Simulation summary

SrPuV<sub>2</sub>O<sub>8</sub> (#119) was studied in r2SCAN, where its mean electron mass equals 13.00 m_e. Cs<sub>2</sub>Li<sub>2</sub>ThTe<sub>4</sub> (#12) was studied in r²SCAN+rVV10, where its mean electron mass equals 0.71 m_e. Within r2SCAN, diamond-cubic Ge (Fd-3m) is found to have a mean electron mass of 0.09 m_e. In experiments on it, the electron mass is 0.082 m_e (light electrons (smaller of two masses)). AlNS<sub>2</sub>Cl<sub>6</sub> (#11) was studied in r²SCAN+rVV10, where its mean electron mass equals 6.10 m_e. C<sub>7</sub>H<sub>8</sub>CuIN<sub>2</sub>O<sub>2</sub> (#2) was studied in r²SCAN+rVV10, where its mean electron mass equals 8.00 m_e. Within r2SCAN, CaIn2Si2O8 (P21/c) is found to have a mean electron mass of 0.47 m_e. Within r²SCAN+rVV10, Zn3(AsO4)2·8H2O (C2/m) is found to have a mean electron mass of 0.44 m_e. Within r2SCAN, TlIn(SeO<sub>4</sub>)<sub>2</sub> (#12) is found to have a mean electron mass of 0.53 m_e. WSCl<sub>4</sub> (#2) was studied in r²SCAN+U+rVV10, where its mean electron mass equals 5.60 m_e. Within r²SCAN+rVV10, Rb<sub>2</sub>AuSb (#63) is found to have a mean electron mass of 0.42 m_e. Within r²SCAN+U, RbFeCr<sub>2</sub>O<sub>8</sub> (#62) is found to have a mean electron mass of 15.00 m_e. Ag<sub>2</sub>P<sub>2</sub>O<sub>5</sub>F<sub>2</sub> (#15) was studied in r²SCAN+rVV10, where its mean electron mass equals 0.50 m_e. K2CAsPO7 (P21/m) was studied in r2SCAN, where its mean electron mass equals 1.40 m_e. Within r2SCAN, Li<sub>2</sub>ThAs<sub>2</sub> (#164) is found to have a mean electron mass of 0.72 m_e. BaCeCuSe<sub>3</sub> (#63) was studied in r²SCAN+rVV10, where its mean electron mass equals 0.68 m_e. Zr<sub>3</sub>O<sub>3</sub>N<sub>2</sub> (#8) was studied in r2SCAN, where its mean electron mass equals 1.20 m_e. Within r²SCAN+rVV10, Rb<sub>6</sub>AgCl<sub>5</sub> (#12) is found to have a mean electron mass of 1.20 m_e. Within r2SCAN, CsIO<sub>4</sub> (#62) is found to have a mean electron mass of 0.81 m_e. Within r²SCAN+rVV10, RbYbBr<sub>3</sub> (#62) is found to have a mean electron mass of 0.33 m_e. Within r2SCAN, KNa2Zn2F7 (I4/mmm) is found to have a mean electron mass of 0.52 m_e. Within r2SCAN, Li<sub>3</sub>CaVN<sub>3</sub> (#148) is found to have a mean electron mass of 4.80 m_e. Within r²SCAN+rVV10, C<sub>14</sub>H<sub>12</sub>O<sub>4</sub>S (#9) is found to have a mean electron mass of 10.00 m_e. LiCa<sub>2</sub>NpSe<sub>4</sub> (#10) was studied in r²SCAN+rVV10, where its mean electron mass equals 0.25 m_e. Within r²SCAN+rVV10, Cs<sub>2</sub>CuPS<sub>4</sub> (#70) is found to have a mean electron mass of 0.84 m_e. (NH<sub>4</sub>)<sub>2</sub>Nd<sub>2</sub>(CO<sub>3</sub>)(C<sub>2</sub>O<sub>4</sub>)<sub>3</sub>·2H<sub>2</sub>O (#2) was studied in r²SCAN+rVV10, where its mean electron mass equals 6.70 m_e. Na<sub>2</sub>Pt(OH)<sub>6</sub> (#147) was studied in r²SCAN+rVV10, where its mean electron mass equals 1.50 m_e. Within r2SCAN, CdH2P2O7 (C2/c) is found to have a mean electron mass of 0.50 m_e. Within r2SCAN, Ag<sub>2</sub>GeS<sub>3</sub> (#36) is found to have a mean electron mass of 0.20 m_e. Nd<sub>7</sub>O<sub>5</sub>(SeO<sub>3</sub>)<sub>4</sub>Cl<sub>3</sub> (#2) was studied in r2SCAN, where its mean electron mass equals 5.60 m_e. Within r²SCAN+U, Ba<sub>5</sub>Mn<sub>3</sub>O<sub>12</sub>Cl (#176) is found to have a mean electron mass of 11.00 m_e. Within r²SCAN+rVV10, BiSb3Se6 (P21/m) is found to have a mean electron mass of 0.22 m_e. Sc(SeO<sub>3</sub>)Br (#62) was studied in r2SCAN, where its mean electron mass equals 2.40 m_e.